rVV10 predicts that C10H10F6IN2P (C2/m) (remark: doubtful) has a directionally averaged hole effective mass (harmonic mean) of 1.609 mₑ.
rVV10 gives C2H6N10O2 (P-1, No. 2) (remark: doubtful) a directionally averaged hole effective mass (harmonic mean) of 3.746 mₑ.
DFT (LDA) predicts that C4H10O (P1, No. 1) (remark: doubtful) has a directionally averaged hole effective mass (harmonic mean) of 6.555 mₑ.
SCAN predicts that Ga4 S1 Se3 (Cm, No. 8) (under +2.25% shear between [010] and [100]) has a directionally averaged hole effective mass (harmonic mean) of 0.347 mₑ.
HSE06+D3 gives N (C2/m) (at 0.5 GPa) (remark: doubtful) a directionally averaged hole effective mass (harmonic mean) of 4.978 mₑ.
DFT (LDA) gives BaPbTe2 (P4/mmm) (remark: doubtful) a directionally averaged hole effective mass (harmonic mean) of 0.385 mₑ.
DFT-HSE06 predicts that As1 Ga1 S4 (I-4, No. 82) (remark: doubtful) has a directionally averaged hole effective mass (harmonic mean) of 0.659 mₑ.
DFT-r2SCAN gives C7H5N3S6 (P-1, No. 2) a directionally averaged hole effective mass (harmonic mean) of 1.583 mₑ.
mBJ predicts that Ca1 Ga2 S1 Se3 (P1, No. 1) has a directionally averaged hole effective mass (harmonic mean) of 1.345 mₑ.
rVV10 gives C6H12 (P2_1/c, No. 14) (at a pressure of 2 GPa) (remark: doubtful) a directionally averaged hole effective mass (harmonic mean) of 1.978 mₑ.
DFT-r2SCAN predicts that K3In2Br5 (I4/mmm) (-2.4% biaxial strain in the (100) plane) has a directionally averaged hole effective mass (harmonic mean) of 0.452 mₑ, an E(ε) − E(0) of 4.066 meV per atom and an average in-plane normal stress (+ tensile, − compressive) of -0.744 GPa.
r²SCAN+D3(BJ) predicts that C54H58Sn2 (P-1, No. 2) (remark: doubtful) has a directionally averaged hole effective mass (harmonic mean) of 1.842 mₑ.
r²SCAN+D3(BJ) predicts that C6H10N2O4 (Ibam, No. 72) (at a pressure of 6 GPa) has a directionally averaged hole effective mass (harmonic mean) of 4.710 mₑ.
DFT-PBEsol predicts that RhC6N6H3 (P-31m, No. 162) ((0001) biaxial strain, ε = +1.2%) has a directionally averaged hole effective mass (harmonic mean) of 2.771 mₑ, an E(ε) − E(0) of 0.066 meV per atom and an average in-plane normal stress (+ tensile, − compressive) of 0.175 GPa.
DFT-r2SCAN predicts that As4 Si1 Sn1 Zn2 (I-42m, No. 121) has a directionally averaged hole effective mass (harmonic mean) of 0.106 mₑ.
AK13 gives MgGeAs2 (I-42d) (at 0.5 GPa) a directionally averaged hole effective mass (harmonic mean) of 0.312 mₑ.
MGGAC predicts that Br6 Ca6 O2 S1 (P-31m, No. 162) has a directionally averaged hole effective mass (harmonic mean) of 1.281 mₑ.
SCAN+rVV10 predicts that La1 Rh2 Sc1 Te2 (P-4m2, No. 115) has a directionally averaged hole effective mass (harmonic mean) of 0.179 mₑ.
rVV10 predicts that Kr (Fm-3m) (at 8 GPa) (remark: doubtful) has a directionally averaged hole effective mass (harmonic mean) of 0.905 mₑ.
DFT-r2SCAN predicts that Ca1 Cu1 La1 S3 (Cmcm, No. 63) has a directionally averaged hole effective mass (harmonic mean) of 0.981 mₑ.
DFT-r2SCAN gives Mg1 O3 Ti1 (P4mm, No. 99) (remark: doubtful) a directionally averaged hole effective mass (harmonic mean) of 1.385 mₑ.
DFT-r2SCAN gives Al3 Ga2 N1 P4 (R3m, No. 160) a directionally averaged hole effective mass (harmonic mean) of 0.317 mₑ.
DFT-PBEsol gives Cd3Mg3S2Se4 (P3m1) (-3% uniaxial strain along [11-20], other dimensions held) a directionally averaged hole effective mass (harmonic mean) of 0.435 mₑ, an E(ε) − E(0) of 6.031 meV per atom and a uniaxial normal stress (compression negative) of -2.345 GPa.
DFT-PBEsol predicts that O2 Si1 (P6_322, No. 182) (remark: doubtful) has a directionally averaged hole effective mass (harmonic mean) of 1.660 mₑ.